First-principles data

Ra2MgB6O12 (space group R-3) / r2SCAN meta-GGA / calculated least direct gap with spin-orbit coupling 6.01 eV
AgZn6Ga2 (space group Immm) / r2SCAN meta-GGA / electrons per atom (filled shells, Ag 4d) 9.8 / band centre from the Fermi level (filled shells, Ag 4d) -5.67 eV / electrons per atom (filled shells, Zn 3d) 10 / band centre from the Fermi level (filled shells, Zn 3d) -7.80 eV / electrons per atom (filled shells, Ga 4s) 1.6 / band centre from the Fermi level (filled shells, Ga 4s) -6.82 eV